Calculated properties

At the DFT-PBEsol level, Zr2RhZn [Fm-3m] shows a bulk modulus B of 146 GPa.
At the DFT-r2SCAN level, CoB [Pnma] shows an electronic DOS in a window of about ±0.2 eV centered on the Fermi energy of 0.191 states/eV per atom and a total energy with respect to the Cmcm structure of -19.93 meV atom⁻¹.
According to DFT-PBEsol, B20 PtAl (uniaxial strain ∥ [111]: +1.2%) (remark: without LO-TO splitting) has an ω_max(Γ) of 344 cm-1.
According to r²SCAN+rVV10, Ga2AlB2N5 [Imm2] (under 2 GPa) has an atomic volume of 8.7 Å³ per atom.
At the rMS-RPBEl level, SiGe3 [I-42d] (remark: doubtful: it includes the strain energy of another functional's geometry) shows a formation energy of 0.02 eV/atom.
According to DFT-r2SCAN, Si3C2Sn [Cm] has an electronic DOS in a window of about ±0.4 eV centered on the Fermi energy of 0.074 states/eV per atom.
At the DSH level, K3InBr4 [I4/mmm] (+3.6% (001) biaxial strain, out-of-plane dimension fixed) shows a calculated minimum direct energy gap of 4.723 eV.
According to PET-OMAD-S (machine-learned potential), HfPtPd2 [P4/mmm] has a c44 of 114.0 GPa, a polycrystalline Poisson's ratio ν (Hill average) of 0.286, an aggregate compressional wave velocity VP of 4.573 km s⁻¹, a transverse acoustic velocity vT in polycrystalline form of 2.501 km s⁻¹ and a θD^el of 332.6 K.
At the DFT-r2SCAN level, SnPbBe2SeTe3 [Pm] shows a directional harmonic mean hole mass ⟨1/mh*⟩⁻¹ of 0.282 m_0.
At the DFT-r2SCAN level, TiCuAl4 [Amm2] shows an atomic volume of 14.8 Å³ per atom.
At the rev-vdW-DF2 level, Mg4ZnCdAs4 [Cm] (remark: doubtful: the gap is so narrow that the bands may be inverted) shows an effective mass of electrons of 0.22 m_0.
According to optB88-vdW, SnTeS4 [P2/m] (remark: without LO-TO splitting) has an ω_max(Γ) of 306 cm-1.
According to DFT-r2SCAN, NbTaAl [Imma] has a lowest optical phonon frequency at Γ (imaginary shown as negative) of 56.14 cm-1.
At the OFR2 level, W2NbMo5 [C2/m] shows an atomic volume of 15.8 Å³ per atom.
At the DFT-r2SCAN level, HfCoGe2 [P4/nmm] (+3% biaxial strain in the (110) plane) shows a strain perpendicular to the (110) plane of -1.429 %.
At the DFT-PBEsol level, Zn5S3Te2 [C2] shows a formation energy of -0.62 eV/atom.
At the DFT-r2SCAN level, stannite Cu2ZnGeSe4 [I-42m] shows a lattice parameter along the a axis of 5.579 angstrom, a c of 11.19 angstrom, a density ρ of 5.541 g/cm³, a mean NN distance of 2.405 angstrom, a smallest first-neighbour distance of zinc of 2.477 angstrom and a longest Zn bond length in the first coordination shell of 2.477 angstrom. As measured, it has a = 5.622, c = 11.06 Å (stannite, 300 K) and a density of 5.549 g/cm³ (stannite, 300 K, X-ray).
At the HSE06+D3(BJ) level, Zr3S5Se [Cm] shows a formation energy of -1.81 eV/atom.
At the PET-OMAD-S (machine-learned potential) level, Cd3ZnSeTe3 [Pmm2] shows a bulk modulus B of 44 GPa.
At the PBEsol+D3 level, Al3PAs2 [I-4m2] (+2% biaxial strain in the (001) plane, other dimensions held) shows a calculated minimum direct energy gap of 1.714 eV.
According to DFT-r2SCAN, BaMgCu2P2 [P-3m1] ((11-20) plane strained biaxially by -0.5%) has a strain perpendicular to the (11-20) plane of 0.271 %.
According to DFT-PBEsol, rutile GeO2 [P42/mnm] ([110] axis strained by +2%, remaining dimensions unchanged) (remark: without LO-TO splitting) has an ω_max(Γ) of 797 cm-1. As measured, unstrained GeO2 (rutile, P42/mnm) has a highest zone-centre phonon of 870 cm⁻¹ (single crystal, B2g, Raman).
At the DFT-PBEsol level, FeRu3Pt8 [C2/m] (remark: not the ground state) shows an aggregate compressional wave velocity VP of 4.951 km s⁻¹, a transverse acoustic velocity vT in polycrystalline form of 2.598 km s⁻¹ and a θD^el of 355.9 K.
According to SOGGA, ScZrRuPt [F-43m] ((001) plane strained biaxially by -1%) has a lowest optical phonon frequency at Γ (imaginary shown as negative) of 113.1 cm-1.